DFT results

Compound	Space group	System	Theory	Minimum F-Be bond distance at the defect site [Å]	net integrated spin magnetization [Bohr magnetons]
wurtzite BeO	P63mc	F on O's site, charge -1, Cs symmetry	DFT-r2SCAN	1.491	0